Q: What does r2SCAN+rVV10 give for polar orthorhombic (Pca21) HfO2 with Sr on 6.25% of the cation sites and compensating vacancies on 3.12% of the O sites ((111) film at 0% biaxial strain, one quasi-random Hf30Sr2O62 cell)?
A: The average bond length of Sr is 2.446 Å.